Compound  System  Method  Minimum C-W distance between adsorbate C and surface W [Å]
HCOOH adsorbate on the clean (110) surface of tungsten  molecular adsorption, coverage 0.88 nm⁻²  rev-vdW-DF2  2.20